Simulation summary

* Mo3Ta/a-ZrO2: r²SCAN with HSE06 band edges (remark: a learned potential made the glass; doubtful) hole barrier 3.897 eV